[rVV10] MgAu2F8 (C2/m), -4.5% biaxial strain in the (001) plane, other dimensions held: strain energy = 30.23 meV/atom, mean in-plane stress (negative in compression) = -8.829 GPa
[PET-OMat-S (machine-learned potential)] Sc₂Se₂Te (#71), (100) biaxial strain, ε = +1%: strain energy = 1.687 meV/atom, mean in-plane stress (negative in compression) = 0.967 GPa
[r2SCAN] YInGe₂O₇ (#5), (001) biaxial strain, ε = -1%: strain energy = 1.573 meV/atom, mean in-plane stress (negative in compression) = -1.887 GPa
[HSE06] Mg₃Cu₂In (#123), (001) biaxial strain, ε = -0.75% (remark: doubtful: this method may have relaxed the cell to another structure than the given one): strain energy = 0.551 meV/atom, mean in-plane stress (negative in compression) = -0.673 GPa
[r2SCAN] α-cristobalite SiO₂, (100) biaxial strain, ε = +2%: strain energy = 0.669 meV/atom, mean in-plane stress (negative in compression) = 0.784 GPa
[PBEsol] GaAl₃AsSb₃ (#156), [0001] axis strained uniaxially by -1.2%: strain energy = 1.361 meV/atom, σ (uniaxial, tension positive) = -1.283 GPa
[PBEsol] MgCu₂GeSe₄ (#121), [001] axis strained uniaxially by +1.5%: strain energy = 0.614 meV/atom, σ (uniaxial, tension positive) = 0.597 GPa
[r2SCAN+SOC] Al₃B₃As₄Sb₂ (#156), (0001) in-plane biaxial strain of +1.5%, no out-of-plane cell relaxation: strain energy = 5.286 meV/atom, mean in-plane stress (negative in compression) = 2.728 GPa